According to r²SCAN, Ca5Nb3O12 (P-1) has a G of 80 GPa and a tensile modulus of 204 GPa.
At the PBEsol+DMFT at 600 K with a fixed double counting level, FePtSi2 (P2_1/c) (double counting: fixed, bands: pbesol, kelvin: 600) shows a proportion of states on the magnetic ions at the poorer edge of the DMFT band gap, defined as 0 if the gap is absent or set by a broad band of 0.00 %.
At the r2SCAN+rVV10 level, CuHfSnO5 (P3m1) shows a volume per atom of 12 Å³ per atom.
At the r2SCAN+U level, Fe23O32 (P-4m2) shows a volume per atom of 11 Å³ per atom.
At the r2SCAN+rVV10 level, K7Ti8Te16(11-20) surface (R-3m) shows a γ_surf of 0.4 J m-2.
According to r²SCAN, K14AgBiO4(PO4)4 (P1) has a volume per atom of 17 Å³ per atom.
According to r²SCAN, LuScVFe3(02-21) surface (R3m) has a γ_surf of 1.9 J m-2.
According to r²SCAN, Cr3AlC2 (P63/mmc) has a formation energy from the elements of -0.1 eV atom⁻¹.